{"formula": "InGaZnO4", "sg": "P2/m", "case": "Mg on Zn's site next to N on O's site, with its cations ordered, on the O site with 2 Ga + 2 Zn neighbours at a mean 2.03 Å, net spin 1 μB at charge +2 and 0 μB at charge +1, in a metastable form at charge +2", "xc": "r2SCAN + one-dimensional multiphonon theory with HSE06 coupling", "remark": "one charge is never the lowest (negative U); the pair isn't bound at some charges; from an extrapolated curve; other routes probably dominate; depends on where the coupling is taken; such values missed their lab check badly, and real capture can be far faster", "direct multiphonon electron capture cross-section at 300 K, charge state +2 [cm²]": 2e-15}
{"formula": "α-alumina", "sg": "R-3c, rhombohedral", "case": "platinum interstitial, net magnetization 1 μB (q = -1), 0 μB (q = -2), metastable geometry for q = -2", "xc": "HSE06 + one-dimensional multiphonon theory", "remark": "one charge is never the lowest (negative U); depends on where the coupling is taken; such values missed their lab check badly, and real capture can be far faster", "direct multiphonon electron capture cross-section at 300 K, charge state -1 [cm²]": 4.1e-16, "direct multiphonon electron capture cross-section at 150 K, charge state -1 [cm²]": 8.8e-17, "direct multiphonon electron capture cross-section at 450 K, charge state -1 [cm²]": 9.1e-16, "electron capture coefficient C_n at 300 K by direct multiphonon capture, initial charge state -1 [cm³/s]": 7.7e-09, "apparent activation energy for thermally activated electron capture, from σ_n(T) near 300 K, capture at charge -1 [eV]": 0.05}
{"formula": "c-silicon", "case": "zinc at a substitutional site complexed with tin at a substitutional site, spin magnetic moments of 1 and 0 μB in charge states -1 and -2, respectively", "xc": "HSE06 + one-dimensional multiphonon theory", "remark": "such values missed their lab check badly, and real capture can be far faster", "direct multiphonon electron capture cross-section at 300 K, charge state -1 [cm²]": 1.6e-17, "direct multiphonon electron capture cross-section at 150 K, charge state -1 [cm²]": 6.9e-18, "direct multiphonon electron capture cross-section at 450 K, charge state -1 [cm²]": 2.1e-17, "electron capture coefficient C_n at 300 K by direct multiphonon capture, initial charge state -1 [cm³/s]": 3.3e-10, "apparent activation energy for thermally activated electron capture, from σ_n(T) near 300 K, capture at charge -1 [eV]": 0.02}
{"formula": "wurtzite gallium nitride", "sg": "P6_3mc, hexagonal", "case": "iron-for-gallium substitution complexed with a boron-for-gallium substitution, spin magnetic moments of 5 and 4 μB in charge states 0 and -1, respectively", "xc": "DD-r2SCAN + one-dimensional multiphonon theory with HSE06 coupling", "remark": "other routes probably dominate; such values missed their lab check badly, and real capture can be far faster", "direct multiphonon electron capture cross-section at 300 K, charge state 0 [cm²]": 3e-18}
{"formula": "monoclinic hafnium oxide", "sg": "P2_1/c, monoclinic", "case": "oxygen vacancy complexed with a tungsten-for-hafnium substitution, O site surrounded by 3 Hf atoms averaging 2.08 Å away, m_tot(q = -1) = 3 μB, m_tot(q = -2) = 2 μB", "xc": "DD-r2SCAN + one-dimensional multiphonon theory with HSE06 coupling", "remark": "the spin is unsure; the carrier changes its orbital on the way; from an extrapolated curve; other routes probably dominate; such values missed their lab check badly, and real capture can be far faster", "direct multiphonon electron capture cross-section at 300 K, charge state -1 [cm²]": 2.5e-18}
{"formula": "cubic yttrium oxide", "case": "titanium-for-yttrium substitution, Y site surrounded by 6 O atoms averaging 2.28 Å away, m_tot(q = 0) = 1 μB, m_tot(q = -1) = 2 μB", "xc": "HISS + one-dimensional multiphonon theory with HSE06 coupling", "remark": "a lower electronic state was found; other routes probably dominate; such values missed their lab check badly, and real capture can be far faster", "direct multiphonon electron capture cross-section at 300 K, charge state 0 [cm²]": 5.6e-19}
{"formula": "HZO (HfZrO4)", "sg": "Pc, monoclinic", "case": "oxygen vacancy complexed with a scandium-for-hafnium substitution, O site, 2 Hf + 1 Zr neighbours at a mean 2.11 Å, net moment 1 μB at charge +2 and 0 μB at charge +1", "xc": "HISS + one-dimensional multiphonon theory with HSE06 coupling", "remark": "the host also self-traps holes; such values missed their lab check badly, and real capture can be far faster", "σ_p(T = 300 K) for direct multiphonon capture of a hole at a defect of charge +1 [cm²]": 1.3e-16}
{"formula": "anatase (titanium dioxide)", "case": "titanium vacancy, net magnetization 1 μB (q = -1), 0 μB (q = -2), metastable geometry for q = -1", "xc": "DD-r2SCAN + one-dimensional multiphonon theory with HSE06 coupling", "remark": "one charge is never the lowest (negative U); the carrier changes its orbital on the way; the host also self-traps holes; from an extrapolated curve; near or past the s-wave limit, so it only shows fast capture; such values missed their lab check badly, and real capture can be far faster", "σ_p(T = 300 K) for direct multiphonon capture of a hole at a defect of charge -2 [cm²]": 9.1e-14}
{"formula": "4H-silicon carbide", "case": "hydrogen interstitial complexed with a silicon antisite on the carbon site, quasi-cubic (k) C site, total magnetic moment 1 μB for q = 0 and 0 μB for q = -1, metastable configuration for q = 0", "xc": "HSE06 + one-dimensional multiphonon theory", "remark": "one charge is never the lowest (negative U); other routes probably dominate; such values missed their lab check badly, and real capture can be far faster", "direct multiphonon electron capture cross-section at 300 K, charge state 0 [cm²]": 9.5e-23, "direct multiphonon electron capture cross-section at 150 K, charge state 0 [cm²]": 5.5e-23, "direct multiphonon electron capture cross-section at 450 K, charge state 0 [cm²]": 2.8e-22, "electron capture coefficient C_n at 300 K by direct multiphonon capture, initial charge state 0 [cm³/s]": 1.9e-15, "apparent activation energy for thermally activated electron capture, from σ_n(T) near 300 K, capture at charge 0 [eV]": 0.05, "σ_p(T = 300 K) for direct multiphonon capture of a hole at a defect of charge -1 [cm²]": 1.2e-20}
{"formula": "bixbyite indium oxide", "case": "nitrogen-for-oxygen substitution, spin magnetic moments of 2 and 1 μB in charge states +3 and +2, respectively", "xc": "r2SCAN + one-dimensional multiphonon theory with HSE06 coupling", "remark": "from an extrapolated curve; such values missed their lab check badly, and real capture can be far faster", "direct multiphonon electron capture cross-section at 300 K, charge state +3 [cm²]": 1.5e-14}
{"formula": "beta-silicon nitride", "sg": "P6_3/m, hexagonal", "case": "hydrogen interstitial complexed with an aluminum-for-silicon substitution, net magnetization 0 μB (q = 0), 1 μB (q = -1), metastable geometry for q = -1", "xc": "HSE06 + one-dimensional multiphonon theory", "remark": "one charge is never the lowest (negative U); from an extrapolated curve; such values missed their lab check badly, and real capture can be far faster", "direct multiphonon electron capture cross-section at 300 K, charge state 0 [cm²]": 3.3e-19, "direct multiphonon electron capture cross-section at 150 K, charge state 0 [cm²]": 2.1e-21, "direct multiphonon electron capture cross-section at 450 K, charge state 0 [cm²]": 4.6e-18, "electron capture coefficient C_n at 300 K by direct multiphonon capture, initial charge state 0 [cm³/s]": 4.6e-12, "apparent activation energy for thermally activated electron capture, from σ_n(T) near 300 K, capture at charge 0 [eV]": 0.19}
{"formula": "wurtzite zinc oxide", "case": "antimony-for-zinc substitution, net magnetization 0 μB (q = +3), 1 μB (q = +2), metastable geometry for q = +2", "xc": "HSE06 + one-dimensional multiphonon theory", "remark": "one charge is never the lowest (negative U); other routes probably dominate; the repulsion is overstated; such values missed their lab check badly, and real capture can be far faster", "σ_p(T = 300 K) for direct multiphonon capture of a hole at a defect of charge +2 [cm²]": 1.1e-24, "σ_p(T = 450 K) for direct multiphonon capture of a hole at a defect of charge +2 [cm²]": 1.3e-23, "C_p (300 K, direct multiphonon capture, defect charge q = +2 before capture) [cm³/s]": 9.7e-18}
{"formula": "cubic BAs", "sg": "F-43m", "case": "Ti on B's site, net spin 0 μB at charge +1 and 1 μB at charge 0, in a metastable form at charge +1", "xc": "HISS + one-dimensional multiphonon theory with HSE06 coupling", "remark": "other routes probably dominate; such values missed their lab check badly, and real capture can be far faster", "σ_p(T = 300 K) for direct multiphonon capture of a hole at a defect of charge 0 [cm²]": 1.6e-22}
{"formula": "zincblende aluminum arsenide", "case": "aluminum antisite on the arsenic site, spin magnetic moments of 3 and 2 μB in charge states +1 and 0, respectively", "xc": "HISS + one-dimensional multiphonon theory with HSE06 coupling", "remark": "the carrier changes its orbital on the way; such values missed their lab check badly, and real capture can be far faster", "σ_p(T = 300 K) for direct multiphonon capture of a hole at a defect of charge 0 [cm²]": 6.4e-19}
{"formula": "wurtzite aluminum nitride", "sg": "P6_3mc, hexagonal", "case": "selenium-for-nitrogen substitution, spin magnetic moments of 0 and 1 μB in charge states +1 and 0, respectively", "xc": "HSE06 + one-dimensional multiphonon theory", "remark": "from an extrapolated curve; such values missed their lab check badly, and real capture can be far faster", "direct multiphonon electron capture cross-section at 300 K, charge state +1 [cm²]": 1.1e-14, "direct multiphonon electron capture cross-section at 150 K, charge state +1 [cm²]": 4.8e-15, "direct multiphonon electron capture cross-section at 450 K, charge state +1 [cm²]": 2.1e-14, "electron capture coefficient C_n at 300 K by direct multiphonon capture, initial charge state +1 [cm³/s]": 2.4e-07, "apparent activation energy for thermally activated electron capture, from σ_n(T) near 300 K, capture at charge +1 [eV]": 0.04}
{"formula": "hexagonal La2O3", "sg": "P-3m1", "case": "Ge on La's site, net spin 1 μB at charge 0 and 0 μB at charge -1, in a metastable form at charge 0", "xc": "r2SCAN + one-dimensional multiphonon theory with HSE06 coupling", "remark": "one charge is never the lowest (negative U); depends on where the coupling is taken; such values missed their lab check badly, and real capture can be far faster", "direct multiphonon electron capture cross-section at 300 K, charge state 0 [cm²]": 5e-20}
{"formula": "zinc-blende GaAs", "sg": "F-43m", "case": "Rh on Ga's site, net spin 1 μB at charge +1 and 2 μB at charge 0", "xc": "HSE06 + one-dimensional multiphonon theory", "remark": "the spin is unsure; from an extrapolated curve; such values missed their lab check badly, and real capture can be far faster", "σ_p(T = 300 K) for direct multiphonon capture of a hole at a defect of charge 0 [cm²]": 1.1e-15, "σ_p(T = 150 K) for direct multiphonon capture of a hole at a defect of charge 0 [cm²]": 1.8e-16, "σ_p(T = 450 K) for direct multiphonon capture of a hole at a defect of charge 0 [cm²]": 2.6e-15, "C_p (300 K, direct multiphonon capture, defect charge q = 0 before capture) [cm³/s]": 1.7e-08, "E_a of the hole-capture cross-section σ_p(T) around 300 K (initial charge state q = 0) [eV]": 0.06}
{"formula": "zincblende gallium antimonide", "sg": "F-43m, cubic", "case": "antimony antisite on the gallium site, spin magnetic moments of 1 and 0 μB in charge states +1 and 0, respectively", "xc": "r2SCAN + one-dimensional multiphonon theory with HSE06 coupling", "remark": "one charge would lose its carrier to a band; such values missed their lab check badly, and real capture can be far faster", "direct multiphonon electron capture cross-section at 300 K, charge state +1 [cm²]": 7e-16}
{"formula": "monoclinic gallium oxide", "case": "oxygen self-interstitial, net magnetization 1 μB (q = -1), 0 μB (q = -2), metastable geometry for q = -2", "xc": "r2SCAN + one-dimensional multiphonon theory with HSE06 coupling", "remark": "one charge is never the lowest (negative U); a lower electronic state was found; the carrier changes its orbital on the way; the host also self-traps holes; from an extrapolated curve; other routes probably dominate; near or past the s-wave limit, so it only shows fast capture; such values missed their lab check badly, and real capture can be far faster", "σ_p(T = 300 K) for direct multiphonon capture of a hole at a defect of charge -2 [cm²]": 4e-14}
{"formula": "monoclinic ZrO2", "sg": "P21/c", "case": "Pd on Zr's site, net spin 0 μB at charge -2 and 1 μB at charge -3", "xc": "HSE06 + one-dimensional multiphonon theory", "remark": "other routes probably dominate; such values missed their lab check badly, and real capture can be far faster", "direct multiphonon electron capture cross-section at 300 K, charge state -2 [cm²]": 4e-21, "direct multiphonon electron capture cross-section at 150 K, charge state -2 [cm²]": 3.6e-22, "direct multiphonon electron capture cross-section at 450 K, charge state -2 [cm²]": 1.1e-20, "electron capture coefficient C_n at 300 K by direct multiphonon capture, initial charge state -2 [cm³/s]": 2.7e-14, "apparent activation energy for thermally activated electron capture, from σ_n(T) near 300 K, capture at charge -2 [eV]": 0.07}
{"formula": "low quartz (silica)", "case": "tin-for-silicon substitution complexed with an aluminum-for-silicon substitution, spin magnetic moments of 1 and 0 μB in charge states 0 and -1, respectively", "xc": "DD-r2SCAN + one-dimensional multiphonon theory with HSE06 coupling", "remark": "the pair isn't bound at some charges; from an extrapolated curve; depends on where the coupling is taken; such values missed their lab check badly, and real capture can be far faster", "σ_p(T = 300 K) for direct multiphonon capture of a hole at a defect of charge -1 [cm²]": 8.9e-18}